Simulation summary

gaseous Si(NMe2)3(OH)⁺, doublet, cation of: tris(dimethylamino)(hydroxy)silane by ωB97X-D3(BJ) => shortest distance from the central silicon atom to a ligand nitrogen atom 1.672 Å, longest center-to-ligand Si–N distance 1.747 Å, Si–O distance 1.623 Å, smallest N–Si–N bond angle 96 deg, maximum N–Si–N valence angle 112 deg, smallest N–Si–O bond angle 106 deg
Ce-alloyed polar Pca2₁ ZrO2 with Ce on 12.5% of cation sites, σ = 0, Zr28Ce4O64 SQS (one configuration), homogeneous P reversal through P4_2/nmc by HSE06 on r2SCAN+rVV10 geometries (remark: not checked against measurements) => polarization switching barrier 24.3 meV per formula unit
C54 TiSi2 (space group Fddd), As on Si's site next to a vacancy of Si, in the lowest form on its migration path by RPBE (remark: a rival form or path lies close; not checked against measurements) => P_min, lowest principal value of the elastic dipole tensor P_ij (P > 0 for expansion) -0.7 eV, intermediate eigenvalue of the elastic dipole tensor (positive for lattice expansion) 0.9 eV, P_1 (elastic dipole principal values ordered P_1 ≥ P_2 ≥ P_3, positive for dilatation of the crystal) 2.9 eV
H-terminated Si(110) (one H per top-layer Si atom), reaction Si-H* + SiH3Cl → Si-SiH2Cl* + H2, 1.25 nm² surface unit cell by r2SCAN+rVV10 (remark: not checked against measurements) => adsorbed-product state energy with respect to the isolated reactants -0.17 eV, reaction energy to the fully separated products, referenced to the separated reactants -0.14 eV, reaction energy for desorption of the gaseous product 0.03 eV
2H-tungsten disulphide, Sb-on-W substitution (Sb_W) by r2SCAN+rVV10 with HSE06 band edges (remark: this method missed its lab check) => acceptor level (0/-1) above E_v 0.34 eV, acceptor level (0/-1) below E_c 1.24 eV
the gas-phase reaction GeHMe3 → GeMe3 + H by a collision-limit estimate on ωB97M(2)//PBE0-D3(BJ) (remark: not checked against measurements) => common logarithm of an upper bound on the high-pressure-limit rate constant in s⁻¹ at 200 °C -22.9, common logarithm of an upper bound on the high-pressure-limit rate constant in s⁻¹ at 300 °C -16.0, common logarithm of an upper bound on the high-pressure-limit rate constant in s⁻¹ at 400 °C -11.1
CaCu2Ge2 (space group I4/mmm), r2SCAN structure by PBEsol + Boltzmann transport with a constant mean free path (remark: the same calculation in r2SCAN missed its lab check) => n_H(295 K) from the magnitude of the mean Hall coefficient 5.95 ×10²² cm⁻³, μ_H/λ at 295 K (mean free path λ in nm) 0.852 cm²/(V s)
5-layer stack of MoS2 in AbA BcB CaC AcA BaB stacking, stacking notation starts at the bottom, capitals mark anions by optB86b-vdW (remark: not checked against measurements) => calculated band-gap energy 0.97 eV
missing O atom with 2 H atoms added, near the boundary of amorphous Al2O3 on amorphous In3GaZn2O8, z = 5.2 Å into amorphous Al2O3, with z = 0 at interface 1 by HSE06 (remark: one site in one model; the passivant doesn't stay bonded at the defect) => net spin magnetic moment in charge state +4 0.00 μB
an isolated pair of neutral F and Br atoms, lowest electronic state found, head-on collision, by centre-of-mass energy by scalar-relativistic MP2 (remark: not checked against measurements) => minimum internuclear distance at a collision energy of 1 eV 1.383 Å, minimum internuclear distance at a collision energy of 3 eV 1.326 Å, minimum internuclear distance at a collision energy of 10 eV 1.206 Å, minimum internuclear distance at a collision energy of 30 eV 1.048 Å, minimum internuclear distance at a collision energy of 100 eV 0.845 Å, minimum internuclear distance at a collision energy of 300 eV 0.644 Å
α-cristobalite SiO2(101) with 4.9 single silanols per nm², etch step (*O)3Si(OH) + H3PO4(g) → (*O)2Si(OH)(OPO(OH)2) + *OH (H3PO4 breaking the Si-O back bond), 1.63 nm² cell by HSE06-D3(BJ)//r2SCAN+rVV10 => calculated thin-slab bandgap (before the etch step, surface states included) 7.75 eV, E_HOMO − E_vac of the slab before reaction -9.20 eV, vacuum-referenced lowest unoccupied eigenvalue of the slab prior to the step -1.44 eV, calculated transition-state bandgap of the thin slab with surface states 7.46 eV, calculated HOMO–LUMO gap of the thin slab with the reaction products adsorbed, including surface states 7.35 eV
N2H4(ads) on clean Pt(111), molecularly adsorbed at 0.94 per nm² by vdW-DF2 (remark: the same calculation in r2SCAN+rVV10 missed its lab check) => adsorption energy, defined as E(adsorbate/surface) − E(surface) − E(free adsorbate) -1.14 eV
an isolated pair of neutral C and Bi atoms, lowest electronic state found, relative to the separate atoms by scalar-relativistic Hartree-Fock (remark: not checked against measurements; lacks spin-orbit coupling, which matters here) => interaction energy ΔE_int at 1.4 Å 11.19 eV, interaction energy ΔE_int at 1.5 Å 6.301 eV, interaction energy ΔE_int at 1.6 Å 3.154 eV, interaction energy ΔE_int at 1.8 Å -0.003 eV, interaction energy ΔE_int at 2 Å -0.971 eV
electron-impact cracking of HfOCl2 gas to HfOCl⁺ + Cl + 2e⁻ by CCSD(T)//ωB97X-D3(BJ) (remark: not checked against measurements) => reaction threshold energy from thermochemistry at 0 K 12.58 eV
abstraction SiH(CH3)3(g) + OH(g) → Si(CH3)3(g) + H2O(g) by CCSD(T)//ωB97X-D3(BJ) (remark: the same calculation in ωB97M-V missed its lab check on activation energies) => doublet TS enthalpy relative to isolated reactants (T = 298 K) -7.1 kJ mol⁻¹
surface reaction CH3C(C)C(C)CH* + O* ⟶ CH2C(C)C(C)CH* + OH* on the Ru(10-11) slab by RPBE//rev-vdW-DF2 (remark: the barrier may be too low, as DFT didn't follow the whole path) => E_TS − E_IS, with the reactants adsorbed separately as the initial state 1.35 eV